Crystal & Space group & System & Method & Remark & Formation energy per atom [eV atom⁻¹] \\
\hline
PbSn5Se8 & No. 12 & - & DFT-LDA & doubtful: it includes the strain energy of another functional's geometry & -0.41 \\
CuNi2Se6 & No. 12 & - & r2SCAN meta-GGA & doubtful: it relaxed to a cell whose proportions differ from the given one's by over 8% & -0.21 \\
CuCo3WTa & No. 160 & - & PET-OMat-S (machine-learned potential) & - & 0.01 \\
Ga8Te5Se3 & Pm & Pm order with 36% unlike pairs & rev-vdW-DF2 & - & -0.39 \\
Ir2YP2 & No. 129 & - & SCAN & doubtful: it includes the strain energy of another functional's geometry & -1.12 \\
Ti2CoSi2 & No. 12 & - & r2SCAN+rVV10 & doubtful: it includes the strain energy of another functional's geometry & -0.78 \\
Y4Ag3Zn & P4/mmm & - & PET-MAD-S 1.6 (machine-learned potential) & - & -0.35 \\
C4H4I2ZnN2 & No. 15 & - & rVV10 & - & -0.19 \\
CuAgCa2As2 & No. 187 & - & MACE-MPA-0 (machine-learned potential) & - & -0.74 \\
TiZrHfO6 & No. 107 & - & DFT (PBEsol) & - & -3.32 \\
CeCs2I6 & No. 164 & - & r2SCAN meta-GGA & - & -1.75 \\
MnIr3Ga4 & Im-3m & - & BEEF-vdW & not the ground state & -0.27 \\